Simulation summary

According to r2SCAN + spin-orbit coupling, MgBeSi2P4 (I-4, No. 82) has an intrinsic electron or hole concentration at 900 K of 6.6e+15 per cm³.
According to HSE06 + spin-orbit coupling, Ba2YGeS5 (Cmc21, No. 36) has an intrinsic electron or hole concentration at 300 K of 2e+21 per cm³, an intrinsic electron or hole concentration at 600 K of 2e+21 per cm³ and an intrinsic electron or hole concentration at 900 K of 2.1e+21 per cm³.
According to r2SCAN + spin-orbit coupling, thallium indium disulfide-III (remark: The undoped crystal's own electrons and holes change the coefficient by 10 μV/K or more up to 10¹⁸ per cm³ at 600 K and up to 10¹⁹ at 900 K, and the second set's often at heavier doping and lower temperature too. Those values hang on the gap, and on giving electrons and holes the same relaxation time. r2SCAN usually makes a gap too narrow. HSE06 gives these bands a gap of 0.82 eV) has an intrinsic electron or hole concentration at 300 K of 5.8e+14 per cm³, an intrinsic electron or hole concentration at 600 K of 2.7e+17 per cm³ and an intrinsic electron or hole concentration at 900 K of 2.8e+18 per cm³.
At the r2SCAN + spin-orbit coupling level, cobalt phosphoselenide (Pbca, No. 61) (remark: The undoped crystal's own electrons and holes change the coefficient by 10 μV/K or more up to 10¹⁹ per cm³ at 900 K, and the second set's often at heavier doping and lower temperature too. Those values hang on the gap, and on giving electrons and holes the same relaxation time. r2SCAN usually makes a gap too narrow. HSE06 gives these bands a gap of 1.45 eV) shows an intrinsic electron or hole concentration at 600 K of 4.1e+16 per cm³ and an intrinsic electron or hole concentration at 900 K of 1.5e+18 per cm³.
According to r2SCAN + spin-orbit coupling, Cs2Ni3S4 (P63/mmc, No. 194) (remark: The undoped crystal's own electrons and holes change the coefficient by 10 μV/K or more up to 10¹⁹ per cm³ at 900 K, and the second set's often at heavier doping and lower temperature too. Those values, of which some even have their sign reversed, hang on the gap, and on giving electrons and holes the same relaxation time. r2SCAN usually makes a gap too narrow. HSE06 gives these bands a gap of 2.37 eV) has an intrinsic electron or hole concentration at 600 K of 2.1e+16 per cm³ and an intrinsic electron or hole concentration at 900 K of 1.5e+18 per cm³.
According to HSE06 + spin-orbit coupling, NiHf2S4 (Cm, No. 8) has an intrinsic electron or hole concentration at 600 K of 2.5e+16 per cm³ and an intrinsic electron or hole concentration at 900 K of 8.9e+17 per cm³.
According to HSE06 + spin-orbit coupling, Ga2SiTe (I-42d, No. 122) has an intrinsic electron or hole concentration at 900 K of 2.5e+16 per cm³.
According to r2SCAN + spin-orbit coupling, molybdenum tetraphosphide (C2/c, No. 15) (remark: The undoped crystal's own electrons and holes change the coefficient by 10 μV/K or more up to 10²⁰ per cm³ at 300 K, up to 10²⁰ at 600 K and up to 10²⁰ at 900 K, and the second set's often at heavier doping and lower temperature too. Those values, of which some even have their sign reversed, hang on the overlap, and on giving electrons and holes the same relaxation time. r2SCAN can close a real gap. HSE06 gives these bands a gap of 0.03 eV) has an intrinsic electron or hole concentration at 300 K of 1.2e+20 per cm³, an intrinsic electron or hole concentration at 600 K of 1.7e+20 per cm³ and an intrinsic electron or hole concentration at 900 K of 2.4e+20 per cm³.